Computed values

Crystal, Symmetry, Theory, "Minimum over directions of the phonon-limited resistivity ρ at room temperature (r2SCAN, with SOC correction if any) [μΩ-cm]"
LaMg4Ag2, P42/mnm, DFT (r2SCAN), 19.62